Computed values

According to DFT-r2SCAN, Ni4LaCaGe4 in P4/mmm has a formation energy from the elements of -0.62 eV/atom.

At the DFT-r2SCAN level, LuCmV2O8 in I-4m2 shows a formation energy from the elements of -3.20 eV/atom.

At the DFT-r2SCAN level, Zn2Sc6CO in Fm-3m shows a formation energy from the elements of -1.06 eV/atom.

At the DFT-r2SCAN level, CuSr3Ba in Pm-3m shows a formation energy from the elements of 0.02 eV/atom.

At the r2SCAN+U+rVV10 level, TiMnCsBr6 in C2 shows a formation energy from the elements of -1.50 eV/atom.

According to DFT-r2SCAN, PtTiBa in P4/nmm has a formation energy from the elements of -0.65 eV/atom.

At the r2SCAN+rVV10 level, SrSb2S4 in P2_1/c shows a formation energy from the elements of -0.97 eV/atom.

According to DFT-r2SCAN, RbAcS2O8 in P-1 has a formation energy from the elements of -2.31 eV/atom.

At the DFT-r2SCAN level, vacancy-ordered double perovskite PdK2Cl6 in Fm-3m shows a formation energy from the elements of -1.40 eV/atom. In experiments on it, the formation enthalpy is -1187 kJ/mol (single crystal, 298 K).

At the r2SCAN+rVV10 level, Cs2Ag2UTe4 in C2/m shows a formation energy from the elements of -0.93 eV/atom.

At the DFT-r2SCAN level, AlB2-type Ni2Th shows a formation energy from the elements of -0.37 eV/atom.

At the r2SCAN+rVV10 level, CrCaC in P4/nmm shows a formation energy from the elements of -0.04 eV/atom.

According to r2SCAN+rVV10, VCaSb3 in Pbcm has a formation energy from the elements of -0.55 eV/atom.

According to DFT-r2SCAN, Nb8PdSi2Sb4 in I-42m has a formation energy from the elements of -0.53 eV/atom.

At the DFT-r2SCAN level, HfCuLiSe3 in P2_1/m shows a formation energy from the elements of -1.19 eV/atom.

At the r2SCAN+rVV10 level, Tl3NpSb3Se8 in R-3m shows a formation energy from the elements of -0.61 eV/atom.

According to r2SCAN+rVV10, Cu2LaSrSb2 in P-3m1 has a formation energy from the elements of -0.87 eV/atom.

According to r2SCAN+rVV10, ZrMgSe3 in P2_1/m has a formation energy from the elements of -1.48 eV/atom.

According to r2SCAN+rVV10, C4S3Cl4 in P-1 has a formation energy from the elements of 0.04 eV/atom.

At the r2SCAN+rVV10 level, C7H13ClOPdS in P-1 shows a formation energy from the elements of -0.24 eV/atom.

According to r2SCAN+rVV10, RhAuTe2 in R-3m has a formation energy from the elements of -0.22 eV/atom.

According to r2SCAN+U, MnCoSr2O6 in I4/mmm has a formation energy from the elements of -2.19 eV/atom.

According to r2SCAN+rVV10, Ni(H2PO2)2·6H2O in C2/c has a formation energy from the elements of -1.10 eV/atom.

According to DFT-r2SCAN, V2TlSbO8 in Pnma has a formation energy from the elements of -2.07 eV/atom.